DFT results

r²SCAN gives a neutral vacant N site (next to 6 W) in N3TaW2 [No. 187] (24-atom cell, from the pure elements) a defect formation energy of -0.5 eV. GGA-PBEsol gives a neutral vacant O site (site 3 of 4) in MoO9Re2 [No. 65] (24-atom cell, from the pure elements) (remark: doubtful) a defect formation energy of 3.4 eV. GGA-PBEsol gives a neutral Zn self-interstitial in ordered Sc2Mg0.5Zn0.5S4 [No. 216] (28-atom cell, from the pure elements) (remark: doubtful) a defect formation energy of 1.1 eV. GGA-PBE predicts that a neutral Ir vacancy in hcp Ir [P63/mmc] (36-atom cell, from the pure elements) has a defect formation energy of 1.2 eV. Measurements on Ir (Fm-3m) find a vacancy formation energy of 1.97 eV. r²SCAN predicts that the neutral Cu interstitial in rocksalt thallous chloride (32-atom cell, Tl-rich) (remark: doubtful) has a defect formation energy of 2.0 eV. MACE-MPA-0+D3(BJ) (machine-learned potential) predicts that neutral antisite W on the Mo sublattice (site 3 of 3) in ordered W0.25Mo0.75S2 [No. 25] (24-atom cell, from the pure elements) has a defect formation energy of 0.1 eV. MACE-MPA-0+D3(BJ) (machine-learned potential) gives a neutral Zn-on-Sn antisite in normal spinel Zn2SnO4 [Fd-3m] (28-atom cell, from the pure elements) a defect formation energy of 2.9 eV. PBEsol+D3(BJ) predicts that a neutral As self-interstitial in ordered AlAs0.5Sb0.5 [No. 156] (48-atom cell, from the pure elements) (remark: doubtful: it includes the strain energy of another functional's geometry) has a defect formation energy of 1.6 eV.